Calculated properties

Cd₃O₂S [Cc] was studied in HSE, where its calculated electronic band gap equals 1.14 eV.